Simulation summary

Cu₂InSb (P-6m2, hexagonal)
functional: r2SCAN
electron-phonon resistivity at 300 K: 7.9 micro-ohm cm